First-principles data

Compound & System & Method & Remark & Result \\
\hline
hydroxylated m-HfO2(-111) with terminal and bridging OH coverages of 2.3 and 2.3 nm⁻² & surface O atom (bonded to Hf, and to Ta of the adsorbate; 0.1 Å above the adsorbate-free surface's top heavy atom) beside reacted Ta(NMe2)5 (turned into C10H31N5Ta (with H from the slab, on Hf and O)), coverage 0.76 per nm² & PBEsol ΔSCF on r²SCAN+rVV10 geometries & its lab check passed, but had no case like this; other products may be lower & binding energy Eb of the oxygen 1s level with respect to the vacuum level of the surface without adsorbates (calibrated to one measured line) 534.54 eV; O 1s binding energy shift relative to the substrate peak -0.81 eV \\
dehydrated amorphous SiO2 with strained, exposed Si sites and 1.4 free OH/nm² & O atom (bonded to C and Al, and to Si of the surface) of intact adsorbed AlMe2(OiPr), coverage 0.69 per nm² & PBEsol ΔSCF on r²SCAN+rVV10 geometries & its lab check passed, but had no case like this; one small patch, and a learned potential made the glass; the surface is metastable, as it has a lower form; at best metastable, as a reacted form is lower & binding energy Eb of the oxygen 1s level with respect to the vacuum level of the surface without adsorbates (calibrated to one measured line) 538.89 eV; O 1s binding energy shift relative to the substrate peak 0.71 eV \\
(111) face of TiN with a full O adlayer, one-third H-capped, occupying the positions of the missing next N layer & surface O atom (bonded to 3 Ti; level with the adsorbate-free surface's top heavy atom) beside reacted O2 (turned into HO2 (with H from the slab, on Ti)), coverage 1.08 per nm² & PBEsol ΔSCF on r²SCAN+rVV10 geometries & its lab check passed, but had no case like this; an idealized termination; other products may be lower & O 1s binding energy (referenced to the Fermi level, calibrated to one measured line) 530.68 eV \\
amorphous InGaZnO4 with 6.9 OH groups/nm² & O atom (bonded to H and C, and to Ga of the surface; donating an H bond to O) of intact adsorbed iPrOH, coverage 0.86 per nm² & r²SCAN ΔSCF on r²SCAN+rVV10 geometries & its lab check passed, but had no case like this; one small patch, and a learned potential made the glass; the surface is metastable, as it has a lower form & binding energy Eb of the oxygen 1s level with respect to the vacuum level of the surface without adsorbates (calibrated to one measured line) 537.85 eV; O 1s binding energy shift relative to the substrate peak 3.30 eV; initial-state contribution to the O 1s core-level shift relative to the substrate peak 1.76 eV; screening component of the substrate-referenced oxygen 1s binding-energy shift 1.54 eV \\
hydroxylated α-Al2O3(0001) slab carrying 15.3 bridging OH groups per square nanometer of surface & surface O atom (bonded to H and 2 Al, and to C of the adsorbate; donating 2 H bonds to O; level with the adsorbate-free surface's top heavy atom) beside intact adsorbed CH2, coverage 0.73 per nm² & PBEsol ΔSCF on r²SCAN+rVV10 geometries & at best metastable, as a reacted form is lower & binding energy Eb of the oxygen 1s level with respect to the vacuum level of the surface without adsorbates (calibrated to one measured line) 537.25 eV; O 1s binding energy shift relative to the substrate peak 2.91 eV \\
Si(100)-(2×1) slab with one OH at the same end of every dimer in a row and one H at the opposite end & O atom (bonded to 2 Si of the surface) of reacted N2O (split into N2 (with no bond to the surface) and O (on Si)), coverage 0.85 per nm² & HSE06 ΔSCF on r²SCAN+rVV10 geometries & other products may be lower & binding energy Eb of the oxygen 1s level with respect to the vacuum level of the surface without adsorbates (calibrated to one measured line) 535.71 eV \\
Ru(0001), with a quarter layer of O in hcp hollows (2×2) & O atom (in O2; bonded to O, and to 2 Ru of the surface) of reacted O3 (split into O (on Ru) and O2 (on Ru)), coverage 0.99 per nm² & PBEsol ΔSCF on r²SCAN+rVV10 geometries & other products may be lower & O 1s binding energy (referenced to the Fermi level, calibrated to one measured line) 531.50 eV \\
hydroxyl-covered monoclinic ZrO2(-111) with a bridging OH density of 4.5 × 10¹⁴ cm⁻² & surface O atom (bonded to H and Zr, and to Hf of the adsorbate; 0.8 Å above the adsorbate-free surface's top heavy atom) beside reacted Hf(NEtMe)4 (turned into C12H33HfN4 (with H from the slab, on O and Zr)), coverage 0.75 per nm² & r²SCAN ΔSCF on r²SCAN+rVV10 geometries & its lab check passed, but had no case like this; other products may be lower & binding energy Eb of the oxygen 1s level with respect to the vacuum level of the surface without adsorbates (calibrated to one measured line) 536.12 eV; O 1s binding energy shift relative to the substrate peak 1.46 eV; initial-state contribution to the O 1s core-level shift relative to the substrate peak 0.50 eV; screening component of the substrate-referenced oxygen 1s binding-energy shift 0.96 eV \\
uncovered (111) face of iridium & O atom (in OS; bonded to S, and to Ir of the surface) of reacted SOCl2 (split into OS (on Ir) and 2 × Cl (on Ir)), coverage 0.98 per nm² & RPBE ΔSCF on r²SCAN+rVV10 geometries & other products may be lower & O 1s binding energy (referenced to the Fermi level, calibrated to one measured line) 530.14 eV \\